Within r2SCAN+rVV10, the reaction O-H* + SiHCl3 → O-SiCl3* + H2 (first ligand exchange) on α-cristobalite SiO₂(101) slab with 4.9 single Si–OH groups per square nanometer of surface (simulation cell of area 1.63 nm²) is found to have a d(Si–O) of the new bond in the product of 1.59 Å.
The etch step (*Si)3SiCl + H2O(g) + H2O(g) → (*Si)3Si(OH) + HCl(g) + H2O(g) (H2O replacing Cl, with a second H2O as the proton's relay) on (111) surface of silicon with one Cl atop every top-layer Si atom (cell area 1.15 nm²) was studied in r2SCAN+rVV10, where its bond length of the newly formed Si–O bond in the product state equals 1.64 Å.
The reaction SiMe3(NMe2) → SiMe3* + NMe2* (dissociative adsorption) on bare amorphous Al2O3 (1.11 nm² cell) was studied in r2SCAN+rVV10 (remark: one patch of a glass that a learned potential made), where its d(Si–O) of the new bond in the product equals 1.71 Å and its d(N–Al) of the new bond in the product equals 1.80 Å.
Within r2SCAN+rVV10, the reaction O-H* + SiMe2(NMe2)2 → O-SiMe2(NMe2)* + HNMe2 (SiMe2(NMe2)2 = bis(dimethylamino)dimethylsilane) on amorphous Ta₂O₅ with 4.7 OH per 100 Å² of surface (supercell area of 1.27 nm²) (remark: one patch of a glass that a learned potential made; the slab has a lower form) is found to have a d(Si–O) of the new bond in the product of 1.68 Å.
Within r2SCAN+rVV10, the reaction Si(nPr)(OMe)3 → Si(nPr)(OMe)2* + OMe* (Si(nPr)(OMe)3 = trimethoxy(propyl)silane) on hydroxylated ZrO₂(1̄11) in the monoclinic phase, with 4.5 bridging OH/nm² (supercell area of 1.33 nm²) is found to have a d(Si–O) of the new bond in the product of 1.69 Å and a d(O–Zr) of the new bond in the product of 2.01 Å.
The reaction SiMe3(NMe2) → SiMe3* + NMe2* (dissociative adsorption) on bare bixbyite In2O3(111) (surface supercell of 1.78 nm²) was studied in r2SCAN+rVV10, where its d(Si-O) of the new bond, product equals 1.69 Å and its d(N-In) of the new bond, product equals 2.40 Å.
Within r2SCAN+rVV10, the reaction O-H* + O-SiCl3* → (O)2SiCl2* + HCl (later ligand exchange; following O-H* + SiCl4 → O-SiCl3* + HCl; the grafted Si is bonded to one O of the surface) on amorphous InGaZnO₄ with 6.9×10¹⁴ OH/cm² (surface supercell of 1.16 nm²) (remark: may be largely strain; one patch of a glass that a learned potential made) is found to have a d(Si-O) of the new bond, product of 1.60 Å.
The etch step (*C)3SiH + H2O(g) → (*C)2SiH(OH) + *CH (H2O breaking the Si-C back bond) on H/4H-SiC(0001) at a coverage of one H on every surface Si site (in-plane cell area of 0.98 nm²) was studied in r2SCAN+rVV10 (remark: on the hexagonally stacked one of this polytype's two terraces), where its d(Si–O) of the new bond in the product equals 1.66 Å and its d(C–H) of the new bond in the product equals 1.08 Å.
The etch step (*N)2(*NH)Si(OH) + H2O(g) → (*N)2Si(OH)2···*NH2 (H2O adding across the Si-N back bond (to *NH), with a neighbouring group of the surface as the proton's relay) on β-Si3N4(0001) with 6.0 OH and 6.0 NH per nm² (1.50 nm² cell) was studied in r2SCAN+rVV10 (remark: the surface is metastable, as it has a lower form), where its d(Si–O) of the new bond in the product equals 1.77 Å, its d(O–H) of the new bond in the product equals 0.99 Å and its d(N–H) of the new bond in the product equals 1.03 Å.
The etch step (*GeH)(*Si)2Si(OH) + H2O(g) → (*Si)2Si(OH)2 + *GeH2 (H2O breaking the Si-Ge dimer bond) on Si₀.₅Ge₀.₅(100)-(2×1):H (one H per dimer atom) (reacting Si initially bonded to O (1.66 Å), Si (2.35 Å), Si (2.36 Å) and Ge (2.47 Å), breaking the 2.47 Å bond, cell area 1.22 nm²) was studied in r2SCAN+rVV10 (remark: one random arrangement of the alloy), where its d(Si–O) of the new bond in the product equals 1.64 Å and its d(Ge–H) of the new bond in the product equals 1.53 Å.
The reaction Si(nPr)(OMe)3 → Si(nPr)(OMe)2* + OMe* (Si(nPr)(OMe)3 = trimethoxy(propyl)silane) on amorphous WO₃, OH coverage 4.1 nm⁻² (native WOx model) (supercell area of 1.46 nm²) was studied in r2SCAN+rVV10 (remark: one patch of a glass that a learned potential made), where its d(Si–O) of the new bond in the product equals 1.64 Å and its d(O–W) of the new bond in the product equals 1.87 Å.
Within r2SCAN+rVV10, the reaction O-H* + SiMe3(NC4H8) → O-SiMe3* + pyrrolidine (first ligand exchange) on hydroxylated m-HfO₂(1̄11) with 2.3 terminal and 2.3 bridging OH groups per nm² (surface supercell of 1.31 nm²) is found to have a d(Si-O) of the new bond, product of 1.64 Å.
Within r2SCAN+rVV10, the reaction O-H* + SiMe3(NMe2) → O-SiMe3* + HNMe2 (SiMe3(NMe2) = (dimethylamino)trimethylsilane) on (0001) surface of wurtzite CoO bearing 5.7 bridging OH groups per square nanometre, representing cobalt native oxide (supercell area of 1.40 nm²) is found to have a d(Si–O) of the new bond in the product of 1.65 Å.